crystal & space group & case & theory & defect formation energy [eV] \\
\hline
GeSi9C2 & P1 & neutral C vacancy (site 1 of 2), 24-atom cell, from the pure elements & DFT (PBEsol) & 0.13 \\